crystal & space group & functional & result \\
\hline
MgAg7Ga2Sn2 & Cmmm & r2SCAN meta-GGA & electrons per atom (filled shells, Ag 4d) 9.8; band centre from the Fermi level (filled shells, Ag 4d) -5.01 eV; electrons per atom (filled shells, Ga 4s) 1.4; band centre from the Fermi level (filled shells, Ga 4s) -5.96 eV; electrons per atom (filled shells, Ga 4p) 2.3; band centre from the Fermi level (filled shells, Ga 4p) -3.54 eV \\
Y$_{3}$Si$_{2}$O$_{6}$Cl$_{5}$ & C2/m & r2SCAN meta-GGA & electrons per atom (filled shells, Cl 3p) 5.5; band centre from the valence band top (filled shells, Cl 3p) -1.18 eV \\
Ga$_{2}$GeSe$_{6}$ & C2/c & r2SCAN+rVV10 & electrons per atom (filled shells, Ga 4s) 1.1; band centre from the valence band top (filled shells, Ga 4s) -6.93 eV; electrons per atom (filled shells, Ga 4p) 1.7; electrons per atom (filled shells, Ge 4s) 1.3; band centre from the valence band top (filled shells, Ge 4s) -9.25 eV; electrons per atom (filled shells, Ge 4p) 2.2 \\
CaLa$_{5}$Se$_{8}$ & I$\bar{4}$ & r2SCAN+rVV10 & electrons per atom (filled shells, La 5d) 1.9; electrons per atom (filled shells, La 4f) 0.2; band centre from the Fermi level (filled shells, La 4f) -3.20 eV; electrons per atom (filled shells, Se 4p) 4.6; band centre from the Fermi level (filled shells, Se 4p) -4.26 eV \\
La$_{6}$Co$_{3}$Zn & P2$_{1}$/m & r2SCAN meta-GGA & electrons per atom (filled shells, La 5d) 2.4; band centre from the Fermi level (filled shells, La 5d) -1.48 eV; electrons per atom (filled shells, La 4f) 0.2; band centre from the Fermi level (filled shells, La 4f) -1.25 eV; electrons per atom (filled shells, Co 3d) 7.9; band centre from the Fermi level (filled shells, Co 3d) -1.71 eV \\
VFeGe & C2/m & r2SCAN meta-GGA & electrons per atom (filled shells, V 3d) 4.0; band centre from the Fermi level (filled shells, V 3d) -2.08 eV; electrons per atom (filled shells, Fe 3d) 6.8; band centre from the Fermi level (filled shells, Fe 3d) -2.78 eV; electrons per atom (filled shells, Ge 4s) 1.4; band centre from the Fermi level (filled shells, Ge 4s) -10.03 eV \\
Ba$_{2}$Bi$_{3}$Sb$_{2}$ & C2/m & r2SCAN+rVV10 & electrons per atom (filled shells, Ba 5p) 6.0; band centre from the Fermi level (filled shells, Ba 5p) -14.07 eV; electrons per atom (filled shells, Bi 6s) 1.9; band centre from the Fermi level (filled shells, Bi 6s) -10.79 eV; electrons per atom (filled shells, Bi 6p) 3.5; band centre from the Fermi level (filled shells, Bi 6p) -2.43 eV \\
Sr$_{2}$Pd$_{3}$Al$_{9}$ & C2/c & r2SCAN meta-GGA & electrons per atom (filled shells, Pd 4d) 9.3; band centre from the Fermi level (filled shells, Pd 4d) -4.15 eV; electrons per atom (filled shells, Al 3p) 2.3; band centre from the Fermi level (filled shells, Al 3p) -3.26 eV \\